According to r2SCAN meta-GGA, Ti₅Ru₄Au in No. 123 has an incompressibility of 207 GPa. At the r²SCAN+rVV10 level, C₁₄H₁₆O₈S in No. 4 shows a Vzz at the S nucleus of 8.17 ×10²¹ V/m², a S quadrupolar asymmetry parameter ηQ of 0.05, a magnitude of the S quadrupole coupling constant of 13.7 MHz and a highest ν_NQR(S) of 6.86 MHz.